DFT results

r²SCAN run on MgO (Fm-3m), Sb on Mg's site, charge -1 finished: Sb displacement from the ideal lattice site = 0.40 Å